Computed values

With r2SCAN, we obtain for SrLuCuS3 in Cmcm a density of 5.55 g/cm³, an energy above competing phases of -46 meV/atom and a cohesive energy of 5.07 eV/atom.
Calculations on Fe2CoS4 in Pban with r2SCAN yield a magnetic moment of 0.00 μB per atom.
Calculations on VK3S4 in I-43m with PBE yield a formation energy of -1.15 eV per atom.
With r²SCAN+U fit to orders, we obtain for Cs2NiAuO4 in P-1 (transition: Curie) a Curie-Weiss temperature by the fit to orders of 13 K.